First-principles data

- MgTi2 (I4/mmm): r²SCAN 450 nm reflectance 66 %, 550 nm reflectance 60 %, 633 nm reflectance 58 %, 650 nm reflectance 58 %
- Hg2(H4TeO6)(H6TeO6)·2H2O (P-1): r2SCAN+rVV10 m_e* (DOS) 1.8 m₀, effective density of states in the conduction band at 300 K 6e+19 per cm³, energy distance from the lowest conduction band to the next 0.85 eV, hole effective mass 2.4 m₀, valence-band density-of-states effective mass 2.9 m₀, VB effective density of states at 300 K 1.2e+20 per cm³
- Li3Ni2PtO6 (C2/m): r2SCAN+U Ni 3d electron count per atom (filled states) 8.2, barycentre of the filled part of the Ni 3d band referenced to the Fermi energy -2.96 eV, Pt 5d electron count per atom (filled states) 7.5, barycentre of the filled part of the Pt 5d band referenced to the Fermi energy -4.23 eV, O 2p electron count per atom (filled states) 5.1, barycentre of the filled part of the O 2p band referenced to the Fermi energy -3.44 eV
- Sc6AgAl3 (P2_1/m): r²SCAN DOS at E_F 0.63 per eV per atom